Within optB88-vdW//r2SCAN+rVV10, the reaction Hf(NMe2)4 → C8H23HfN4* + H* (by C-H scission; Hf(NMe2)4 = tetrakis(dimethylamido)hafnium) at a full inhibitor layer of butanal (bound by butanal → C4H7O* + ½ H2; 3.8 per nm²), less one molecule per cell, on bare Ru(0001) surface (supercell area of 1.57 nm²) (remark: not checked against measurements) is found to have a transition-state energy (relative to the separated reactants) of -0.40 eV, an activation barrier (from the adsorbed state) of 0.48 eV, a shift of the transition-state energy by the inhibitor (inhibited less uninhibited surface, each at its best site) of 2.33 eV and a reaction energy (from the separated reactants to the adsorbed products) of -0.94 eV.
Within rev-vdW-DF2//r2SCAN+rVV10, the reaction O-H* + Hf(NMe2)4 → O-Hf(NMe2)3* + HNMe2 (Hf(NMe2)4 = tetrakis(dimethylamido)hafnium) at a full inhibitor layer of butylphosphonic acid (bound by BuPO3H2 + OH* → PC4H10O3* + H2O; 3.4 per nm²) on OH-terminated amorphous SiO$_2$ (4.1 OH nm⁻²) (supercell area of 1.45 nm²) (remark: not checked against measurements; from a constrained structure, not a true saddle; one patch of a glass that a learned potential made; the slab has a lower form) is found to have a transition-state energy (relative to the separated reactants) of 4.22 eV and an activation barrier (from the adsorbed state) of 4.93 eV.
The reaction Mo(NMe2)4 → Mo(NMe2)3* + NMe2* (Mo(NMe2)4 = tetrakis(dimethylamido)molybdenum) at a full inhibitor layer of acetylacetone (enol) (bound by Hacac → C5H7O2* + ½ H2; 2.7 per nm²) on bare W(110) (1.48 nm² cell) was studied in rev-vdW-DF2//r2SCAN+rVV10 (remark: not checked against measurements; a structure isn't fully relaxed; from a constrained structure, not a true saddle; its electronic state is in doubt; the inhibitors move aside, over an unknown barrier), where its transition-state energy (relative to the separated reactants) equals 5.21 eV, its activation barrier (from the adsorbed state) equals 5.86 eV and its shift of the transition-state energy by the inhibitor (inhibited less uninhibited surface, each at its best site) equals 9.45 eV.
The reaction N-H* + Hf(OtBu)4 → N-Hf(OtBu)3* + tBuOH (Hf(OtBu)4 = tetrakis(tert-butoxo)hafnium) at a full inhibitor layer of acetic acid (bound by AcOH + NH2* → C2H3O2* + NH3; 4.3 per nm²), less one molecule per cell, on non-crystalline Si$_3$N$_4$ with 4.3 surface NH$_2$ and 4.3 surface NH per square nanometer (supercell area of 1.16 nm²) was studied in HSE06-D3(BJ)//r2SCAN+rVV10 (remark: not checked against measurements; its edge-sharing tetrahedra may be unusually reactive; one patch of a glass that a learned potential made; the slab has a lower form), where its transition-state energy (relative to the separated reactants) equals 1.08 eV, its shift of the transition-state energy by the inhibitor (inhibited less uninhibited surface, each at its best site) equals 2.10 eV, its reaction energy (from the separated reactants to the adsorbed products) equals 0.97 eV and its reaction energy (from the separated reactants to the separated products) equals 0.62 eV.
The reaction O-H* + Hf(MeCp)2Me(OMe) → O-Hf(MeCp)2(OMe)* + CH4 (Hf(MeCp)2Me(OMe) = methoxo(methyl)bis(methylcyclopentadienyl)hafnium) on OH-terminated amorphous Al$_2$O$_3$ (7.2 OH nm⁻²) (supercell area of 2.22 nm²) was studied in HSE06-D3(BJ)//r2SCAN+rVV10 (remark: r2SCAN+rVV10 missed its lab check on barriers; one patch of a glass that a learned potential made; the slab has a lower form), where its transition-state energy (relative to the separated reactants) equals -0.80 eV.
The reaction [C4H9O3P]H* + Hf(NMe2)4 → [C4H9O3P]Hf(NMe2)3* + HNMe2 (Hf(NMe2)4 = tetrakis(dimethylamido)hafnium) at a full inhibitor layer of butylphosphonic acid (bound by BuPO3H2 → PC4H10O3* + ½ H2; 5.9 per nm²) on bare Mo(110) surface (supercell area of 1.54 nm²) was studied in optB88-vdW//r2SCAN+rVV10 (remark: not checked against measurements; from a constrained structure, not a true saddle), where its transition-state energy (relative to the separated reactants) equals 4.91 eV and its activation barrier (from the adsorbed state) equals 5.65 eV.
The reaction O-H* + Hf(NMe2)4 → O-Hf(NMe2)3* + HNMe2 (Hf(NMe2)4 = tetrakis(dimethylamido)hafnium) at a full inhibitor layer of 1,3-dimethylimidazol-2-ylidene (bound by IMe + H* → C5H9N2*; 0.8 per nm²) on OH-terminated amorphous HfO$_2$ (6.7 OH nm⁻²) (supercell area of 1.19 nm²) was studied in ωB97M-V//r2SCAN+rVV10 (remark: not checked against measurements; one patch of a glass that a learned potential made), where its transition-state energy (relative to the separated reactants) equals -2.14 eV, its shift of the transition-state energy by the inhibitor (inhibited less uninhibited surface, each at its best site) equals -0.01 eV, its reaction energy (from the separated reactants to the adsorbed products) equals -3.63 eV and its reaction energy (from the separated reactants to the separated products) equals -2.42 eV.
The reaction HfCp2Cl2 → Hf(C5H5)2Cl* + Cl* (HfCp2Cl2 = dichlorobis(cyclopentadienyl)hafnium) at a full inhibitor layer of acetic acid (bound by AcOH → C2H3O2* + ½ H2; 6.7 per nm²), less one molecule per cell, on bare Cu(111) (1.48 nm² cell) was studied in optB88-vdW//r2SCAN+rVV10 (remark: not checked against measurements; the inhibitors move aside, over an unknown barrier), where its transition-state energy (relative to the separated reactants) equals 0.94 eV, its activation barrier (from the adsorbed state) equals 1.72 eV and its shift of the transition-state energy by the inhibitor (inhibited less uninhibited surface, each at its best site) equals 1.27 eV.
The reaction Si-CH3 + H2 → Si-H + CH4 of one molecule with one Si-CH3 bond in a-SiC:H (42 at.% H, Si$_{40}$C$_{44}$H$_{60}$) (at one 1.88 Å bond picked for a low transition state and for a low product, with the attacked Si bonded to 2 C and 2 Si, and the leaving C to 3 H and 1 Si at angles of 108°, 109° and 114° to the bond) was studied in r2SCAN on r2SCAN+rVV10 geometries (remark: barely checked against measurements; the glass is a bond-switching model; other bonds change too; probably about 0.2 eV too low, to judge by coupled cluster on molecules), where its transition-state energy (relative to the free gas and the empty glass) equals 2.68 eV and its activation barrier (from the molecule's lowest state beside the bond) equals 2.06 eV.